Computed values

The recoil ejection of Mg from the surface of initially bare MgO(100), then modified (O replaced by 2 F: 2.8 per nm²) (kick along the outward normal to the Mg atom, which has 4 Mg-F bonds to the surface and is outermost, 1.41 nm² cell at 0 K, one trajectory after a recoil of 16.22 eV) was studied in r²SCAN molecular dynamics, where its magnetic moment within the Mg's atomic spheres (at 46.64 fs) equals 0.23 μB and its magnetic moment within the Mg's atomic spheres (at 56.58 fs) equals 0.22 μB.